Simulation summary

According to r2SCAN-D4/SMD//B3LYP-D4 with no outer waters, the aqueous conversion of [Pb(C2H3O2)2(H2O)] (roughly square pyramidal, singlet, ligand bound by 4 carboxyl O) to [Pb(C2H3O2)2(H2O)2] (pentagonal pyramidal, singlet, ligand bound by 4 carboxyl O) (balanced by liquid water; ligand, in any protonation state: acetate) (remark: not checked against measurements) has a standard Gibbs energy change (ΔG°, 25 °C) of 11.1 kJ mol⁻¹.
According to r2SCAN+rVV10, rock salt Al0.75Sc0.25N with Hf on 2.08% of the cation sites and C on 2.08% of the anion sites (stress-free, one quasi-random Al35Sc12HfCN47 cell) has an effective coordination of Al atoms of 5.8, a mean Al bond length of 2.060 Å, an effective coordination of Sc atoms of 5.9, a mean Sc bond length of 2.159 Å, an effective coordination of Hf atoms of 5.9 and a mean Hf bond length of 2.146 Å.
According to harmonic transition-state theory on r2SCAN+rVV10//rev-vdW-DF2, the elementary step AlF3* + * → AlF2* + F* on Pt(111) (remark: the same calculation in rev-vdW-DF2 missed its lab check on barriers) has a log10 of the rate constant of the forward reaction in s⁻¹ at 200 °C of -0.4, a log10 of the rate constant of the forward reaction in s⁻¹ at 300 °C of 1.9, a log10 of the rate constant of the forward reaction in s⁻¹ at 400 °C of 3.5, a log10 of the backward rate constant in site⁻¹ s⁻¹ at 300 °C and unit coverages of 11.9 and a common logarithm of the reaction probability per molecule striking the surface from the gas at 300 °C of -2.2.
At the ωB97M-V/SMD//B3LYP-D4 level, H3O⁺-mediated Zr–O bond hydrolysis in Zr(OH)3–OZr(OH)3 (ZrO2 cluster model) in aqueous solution (1 extra explicit H2O, etchant concentration 1 mol/L, hydrolytic mechanism) (remark: this method missed its lab check; a structure keeps a stray imaginary mode; the metal has fewer neighbors than in many solids, so may react far more easily than its film; the metal may hold too few waters; with so few waters the barrier may be far off; ωB97M-V's barriers on metals are below measured ones; forms with a further bridge, which can be much lower, were left out) shows a gas-phase ΔEel part of the activation Gibbs energy at 25 °C of 65.4 kJ mol⁻¹, a solvation contribution to the Gibbs free energy of activation (implicit solvent, 25 °C) of -6.9 kJ mol⁻¹, a ΔZPE term of the free-energy barrier ΔG‡ at 25 °C of -5.7 kJ mol⁻¹, a thermal enthalpy component of the free energy barrier at 25 °C of -2.6 kJ mol⁻¹ and a -TΔS term in the Gibbs free energy barrier at 25 °C of 4.5 kJ mol⁻¹.